DFT results

Compound, Symmetry, Method, Result
Y2ScO3N, "R3m, no. 160", DFT (r2SCAN), crystal density 4.87 g/cm³; energy relative to the most stable decomposition products 118 meV atom⁻¹; cohesive energy (E_coh) 6.92 eV/atom
LuFeSi2 (150) surface, "Cmcm, no. 63", DFT (r2SCAN), specific surface energy 1.26 J m-2